Calculated properties

Formula, Case, Functional, Remark, Result
amorphous oxide with a metal composition of In:Ga:Zn = 1:3:6, "O atom (bonded to 1 Ga and 3 Zn; 2.63 Å from the defect) at an O vacancy (charge 0; the missing O was bonded to 1 Ga and 3 Zn; nearest metals Zn at 2.1 Å, Zn at 2.1 Å, Zn at 2.5 Å, Ga at 2.6 Å and Ga at 3.1 Å)", r²SCAN, such values missed their lab check; a learned potential made the glass, nuclear quadrupole coupling constant C_Q of ¹⁷O 4.35 MHz; asymmetry parameter η of the electric field gradient tensor 0.54
w-AlN with mutually compensating cation and nitrogen vacancies (2.08% and 2.08% of the respective sublattices), "mechanically free, Al₄₇N₄₇ cell, homogeneous polarity inversion along the layered hexagonal pathway", r²SCAN, not checked against measurements, "ferroelectric switching barrier 181.5 meV per formula unit; energy offset of the reversed-polarization state from the starting state, without dopant migration -0.1 meV per formula unit"